Task: estimate the r²SCAN result for a Zn atom (bonded to 4 O; 3.56 Å from the defect) at an O vacancy holding two H (charge +2; as one H on metal and a hydroxyl; the missing O was bonded to 1 In, 1 Ga and 1 Zn; nearest metals Zn at 1.9 Å, In at 2.1 Å, Ga at 2.7 Å, Zn at 3.4 Å and Zn at 3.4 Å) in low-density non-crystalline InGaZnO4 (mass density 5.53 g/cm³) (remark: such values missed their lab check; a learned potential made the glass).
Answer: C_Q (e²qQ/h) of ⁶⁷Zn 28.5 MHz and EFG tensor asymmetry 0.46